Calculated properties

Ga3As2Sb in P3m1, Sn substituting for Sb, 1 in 4 by PET-OMAD-S (machine-learned potential) → ΔE<sub>sub</sub> 0.68 eV